DFT results

tetragonal rutile tin dioxide by GLLB-SC => hole mass (harmonic mean over directions) 1.731 m_e
GaAlP2 in R3m by PW91 => hole mass (harmonic mean over directions) 0.249 m_e
wurtzite SiGe, -2.4% biaxial strain in the (0001) plane by DFT (PBE) => hole mass (harmonic mean over directions) 0.190 m_e
wurtzite boron nitride, +1.6% biaxial strain in the (11-20) plane by PBE+D2 => hole mass (harmonic mean over directions) 0.691 m_e
antiperovskite K3BrO, on the lattice of K3AuO by DFT (PBEsol) => hole mass (harmonic mean over directions) 1.180 m_e
B4PN3 in Cm by DFT (PBEsol) => hole mass (harmonic mean over directions) 0.339 m_e, shear modulus (Hill average) 256.3 GPa, Young's modulus (Hill average) 591.5 GPa, highest zone-centre vibration of the computed cell 1080 cm⁻¹, energy of mixing from BN and BP in the P63mc structure 471.0 meV/atom, Poisson's ratio (Hill average) 0.154
beta-lithium nitride by DFT (PBE) => hole mass (harmonic mean over directions) 1.102 m_e
hafnon (hafnium silicate) by GLLB-SC => hole mass (harmonic mean over directions) 2.509 m_e
AlYScN3 in P3m1 by LDA (VWN) (remark: doubtful: the gap is so narrow that the bands may be inverted) => hole mass (harmonic mean over directions) 0.429 m_e
HAlO2 in Pmn21 by DFT (PBE) (remark: doubtful) => hole mass (harmonic mean over directions) 1.142 m_e
zinc-blende boron arsenide, +0.8% biaxial strain in the (111) plane by DFT (PBEsol) => hole mass (harmonic mean over directions) 0.231 m_e, shear modulus (Hill average) 126.4 GPa, Young's modulus (Hill average) 287.7 GPa, energy relative to the unstrained cell 1.936 meV/atom, mean in-plane stress, positive in tension 2.867 GPa; vs measured: unstrained BAs (cubic, F-43m): shear modulus = 128 GPa, Young's modulus = 388 GPa (single crystal)
ZrPtGe in F-43m by DFT (PBEsol) => hole mass (harmonic mean over directions) 0.394 m_e, shear modulus (Hill average) 65.10 GPa, Young's modulus (Hill average) 171.9 GPa, elastic constant C11 224.9 GPa, elastic constant C12 127.3 GPa
V2LuLaO8 in I-4m2 by r2SCAN meta-GGA (remark: doubtful) => hole mass (harmonic mean over directions) 1.596 m_e
ZnMgO2 in P-4m2, +1.6% biaxial strain in the (100) plane by PW91 => hole mass (harmonic mean over directions) 0.766 m_e, energy relative to the unstrained cell 3.931 meV/atom, mean in-plane stress, positive in tension 3.069 GPa
zinc silicon nitride in R-3m by mBJ => hole mass (harmonic mean over directions) 0.738 m_e
RbLi3I4 in Pm-3m by DFT (PBEsol) => hole mass (harmonic mean over directions) 0.718 m_e, shear modulus (Hill average) 8.84 GPa, Young's modulus (Hill average) 22.61 GPa, highest zone-centre vibration of the computed cell 163.2 cm⁻¹, Poisson's ratio (Hill average) 0.279, longitudinal speed of sound in a polycrystal 2.765 km/s
3C-silicon carbide in F-43m, -2.4% uniaxial strain along [110] by DFT (PBEsol) => hole mass (harmonic mean over directions) 0.504 m_e, energy relative to the unstrained cell 9.381 meV/atom, uniaxial stress, positive in tension -11.62 GPa; vs measured: unstrained SiC (3C, F-43m): hole mass = 0.45 m_e
SiGe3O8 in Immm by RPBE => hole mass (harmonic mean over directions) 1.322 m_e
Au3CsTe2 in P-3m1 by WC => hole mass (harmonic mean over directions) 0.965 m_e
ZnBa2N2 in I4/mmm by DFT (PBE) => hole mass (harmonic mean over directions) 0.715 m_e
GaAlN2 in R-3m, on the lattice of InAlN2 by DFT-LDA => hole mass (harmonic mean over directions) 0.870 m_e
wurtzite ZnO in P63mc, -1% biaxial strain in the (0001) plane by AM05 => hole mass (harmonic mean over directions) 0.441 m_e, energy relative to the unstrained cell 1.907 meV/atom, mean in-plane stress, positive in tension -2.228 GPa; vs measured: unstrained ZnO (P63mc): hole mass = 0.59 m_e (overall value)
zinc-blende gallium phosphide, -2.25% biaxial strain in the (001) plane, other dimensions held by DFT (PBEsol) => hole mass (harmonic mean over directions) 0.220 m_e, energy relative to the unstrained cell 13.68 meV/atom, mean in-plane stress, positive in tension -4.880 GPa; vs measured: unstrained GaP (F-43m): hole mass = 0.6 m_e (weighted average)
cristobalite-type boron arsenate by DFT (PBEsol) (remark: doubtful) => hole mass (harmonic mean over directions) 2.186 m_e
hexagonal sodium phosphide in P6_3/mmc by DFT (PBEsol) => hole mass (harmonic mean over directions) 0.230 m_e
Al3PAs2 in P3m1, -2% biaxial strain in the (10-10) plane by r2SCAN meta-GGA => hole mass (harmonic mean over directions) 0.312 m_e
zinc-blende ZnS, at 5 GPa by DFT (PBE) => hole mass (harmonic mean over directions) 0.372 m_e; vs measured: ZnS (zincblende, F-43m) at ambient pressure: hole mass = 0.59 m_e (300 K)
rutile-type silica by DFT (PBE) => hole mass (harmonic mean over directions) 1.281 m_e
B2SbP in P-4m2 by DFT-LDA => hole mass (harmonic mean over directions) 0.251 m_e, energy of mixing from BP and BSb in the F-43m structure 132.2 meV/atom
rock-salt rubidium fluoride in Fm-3m by DFT (PBEsol) (remark: doubtful) => hole mass (harmonic mean over directions) 2.732 m_e
Li2GeN2 in I4/mmm by r2SCAN meta-GGA => hole mass (harmonic mean over directions) 1.121 m_e
ZnCsCl3 in Pm-3m by mBJ => hole mass (harmonic mean over directions) 1.562 m_e